Computed values

r²SCAN ΔSCF gives an Al atom (bonded to 4 O at 1.73 to 1.79 Å; 5.0 Å into the amorphous Al2O3 from the electrode's outer plane) in a stack of TiN(001)/amorphous Al2O3/TiN(001) with an excess of 5.2 O atoms nm⁻² (remark: atoms' shifts narrowly missed their lab check; one small model of the interface; the stack has a lower, rebuilt form; the shift's zero is unsure by a few tenths of an eV; the frozen core made Al's shifts 12% off in test molecules) a ΔBE(Al 2p) vs. the mean in amorphous Al2O3 at 3–5.5 Å from the metal of 0.61 eV.
transition-state theory on rev-vdW-DF2//r²SCAN+rVV10 predicts that MoCl5 adsorbed on a full inhibitor layer of bis(dimethylamino)dimethylsilane (bound by SiMe2(NMe2)2 + H* → SiC4H12N* + C2H7N; 1.7 per nm²) on amorphous HfO2 with 6.7 OH per nm² (1.19 nm² cell, gas at 10 Pa) (remark: not checked against measurements; one patch of a glass that a learned potential made; with estimated vibrations) has a base-10 logarithm of the equilibrium fractional coverage of the intact adsorbate at 400 °C, without reactions of -9.2.
HSE06 + Boltzmann transport with a constant mean free path gives KAu4In6 (P-6m2) (r2SCAN structure) (remark: the same calculation in r2SCAN missed its lab check) a low-field Hall coefficient R_0 for H ∥ a at T = 295 K of 1.89 ×10⁻¹⁰ m³/C, an ordinary part of the weak-field Hall coefficient at 295 K for H//c (R_H < 0 if electron-like) of 9.71 ×10⁻¹⁰ m³/C and an orientationally averaged weak-field ordinary Hall coefficient at 295 K of 4.50 ×10⁻¹⁰ m³/C.
PBEsol gives interstitial Zn in hexagonal La2O3 (P-3m1) (in the lowest form on its migration path) (remark: not checked against measurements) a relaxation volume ΔV_rel of the 0 charge state of 10.3 Å³.
r²SCAN-D4//ωB97X-D3(BJ) gives the gas-phase dissociation InH2(NMe3) → InH2 + NMe3 (remark: not checked against measurements) a bond dissociation energy at 0 K of 0.80 eV.
optB88-vdW//rev-vdW-DF2 predicts that CCHC(C)CHCCHC* dissociation into CHCCHC(C)CHC* and C* on Ru(10-11) (remark: the same calculation in rev-vdW-DF2 missed its lab check) has a transition-state energy relative to the adsorbed reactant of 1.22 eV.
DD-r²SCAN predicts that the Mn interstitial in Si (in its lowest form at each charge) has a lowest principal value of the force dipole tensor at defect charge q = +1, Fermi level at the top of the valence band (positive when it dilates the crystal) of 3.4 eV, a P_2 (principal elastic dipole components ordered P_1 ≤ P_2 ≤ P_3, positive = expansive), q = +1, E_F = E_VBM of 4.3 eV and a largest principal value of the elastic dipole tensor in charge state +1 with the Fermi level at the VBM (positive for lattice expansion) of 4.3 eV.
RPBE gives an Al-site vacancy in Al3 Hf1 (I4/mmm) (D022 structure) (remark: the same calculation in r2SCAN missed its lab check on diffusion in compounds) an E_f,eff (300 °C, stoichiometric composition) of 1.94 eV.
LDA predicts that a rutile TiO2 supercell (8 formula units) with 2 Sc substituting for Ti and 2 F for O (lowest arrangement found, stress-free, space group P1, the ideal rutile cell's axes a ≤ b, single domain at 0 K and fixed strain) (remark: the same calculation in r2SCAN+rVV10 missed its lab check; the cell is polar, so this may be a frozen ferroelectric's response; undoped rutile TiO2 comes out much too soft) has a lowest principal static dielectric constant of 44.1, an intermediate principal component of the diagonalized static dielectric tensor of 65.5 and a static dielectric constant κ along the highest-permittivity principal axis of 66.2.
HSE06 (relaxed in HSE06) predicts that O-vacancy defect in an a-Ga-Zn-O film composition of Ga:Zn = 2:1 (atomic) (32 sampled sites that can trap electrons, Fermi level at the conduction band minimum) (remark: a learned potential made the glass; not checked against measurements) has a share of sites most stable in charge state 0 of 94 % and a share of sites most stable in charge state +2 of 6 %.
TASK on r²SCAN geometries gives phosphorus-doped Si3Ge (space group P-4m2) at a dopant concentration of 1.5×10²¹ cm⁻³ (4.17% of the silicon sites) (ordered alloy, periodic array of neutral dopants, site beside 4 Si, at the undoped r2SCAN lattice, site symmetry -42m, no spin-orbit coupling) (remark: the same calculation in HSE06 missed its lab check; another form is close in energy, and other methods may prefer it) a calculated doping-induced band gap change between the host-like band edges of 0.034 eV.
ωB97X-D3(BJ) gives gaseous Si(CH2Ph)Cl3⁺ (doublet, cation of: (benzyl)trichlorosilane) a lowest spin population on an individual chlorine atom from Hirshfeld analysis of 0.01 and a maximum Hirshfeld spin population on a single Cl atom of 0.02.
HSE06 band edges on the r²SCAN+rVV10 line-up gives a VN(001)/P4mm-BaTiO3(001)/VN(001) capacitor under short-circuit boundary conditions (17 cation planes thick, ending in BaO, rock-salt VN strained to fit the film, abrupt single-domain model) (remark: this method missed its lab check; carriers spilled into the film in r2SCAN+rVV10, so barriers and fields reflect a pinned band edge, not the interface) an n-type Schottky barrier with polarisation pointing away from the interface of -0.03 eV, an electron barrier Φ_e at the interface with positive bound polarization charge of 0.44 eV, a depth of the valence-band maximum below the electrode Fermi level (P away from the interface) of 3.37 eV and a depth of the valence-band maximum below the electrode Fermi level (P toward the interface) of 2.90 eV.
r²SCAN with HSE06 band edges + a hydrogenic model with r²SCAN's band mass predicts that the Li interstitial in B-Ta2O5 (C2/c) (in the growth that favours it most, with chemical potentials relative to the elements of -1.94 eV for Li) (remark: a lower state may be missing; not converged with the cell's size; not checked against measurements) has a formation energy at the VBM for charge state 0 of 1.01 eV.
r2SCAN predicts that an O atom (bonded to 3 In and 1 Ga; 3.54 Å from the defect) at interstitial H (charge +1; as a hydroxyl; nearest metals Zn at 2.5 Å, Zn at 2.5 Å, In at 2.5 Å, Ga at 2.8 Å and Ga at 2.8 Å) in non-crystalline In–Ga–Zn oxide with [In]:[Ga]:[Zn] = 4:2:3 (remark: such values missed their lab check; a learned potential made the glass) has a ¹⁷O NMR quadrupolar coupling parameter C_Q of -2.38 MHz and an EFG asymmetry parameter η of 0.66.
r²SCAN+rVV10 gives atomic O adsorbed on bare wurtzite ZnO(10-10) (coverage 0.75 per nm²) (remark: a bond of the surface opens) a substrate deformation energy E_def,sub of 1.14 eV, an interaction energy of the strained adsorbate and surface in the distortion/interaction analysis of -2.95 eV, an E_c^nl contribution to E_ads of -0.07 eV, a ΔE_ZPE on adsorption of 0.08 eV and an ω_max of the adsorbate (harmonic) of 845 cm-1.